crystal  symmetry  case  functional  remark  theoretical lowest direct band-gap energy E_dir [eV]
ordered In0.5Ga0.5Te  P-6m2  -  optB88-vdW  doubtful: the gap is so narrow that the bands may be crossed or inverted  0.030
Sr2TiSnO6  I4/m  at 6 GPa  mBJ  -  4.153